Formula	Space group	Method	Result
hcp In	-	r²SCAN	ρλ product along the least favorable axis 7.80 ×10⁻¹⁶ Ω m²
ScAu	P21/m	r²SCAN	mean Bader effective charge Q<sub>B</sub> of Sc 1.65 e; mean Bader effective charge Q<sub>B</sub> of Au -1.65 e